transition-state theory on r²SCAN+rVV10 run on amorphous SiO2 with 4.1 OH per 100 Å² of surface, reaction O-H* + Ru(tmm)(CO)3 → O-Ru(CO)3(tmm·H)* (Ru(tmm)(CO)3 = tricarbonyl(trimethylenemethane)ruthenium) at a full inhibitor layer of butylphosphonic acid (bound by BuPO3H2 + OH* → PC4H10O3* + H2O; 3.4 per nm²), less one molecule per cell,, 1.45 nm² periodic slab, gas held at 10 Pa (remark: not checked against measurements; one patch of a glass that a learned potential made; the product can fall back, so it assumes a further step that takes 1 s; the slab has a lower form; with estimated vibrations) finished: lg(r_net / s⁻¹) per site, competing pathways excluded, T = 150 °C = -15.9, lg(r_net / s⁻¹) per site, competing pathways excluded, T = 250 °C = -15.6, lg(r_net / s⁻¹) per site, competing pathways excluded, T = 350 °C = -15.4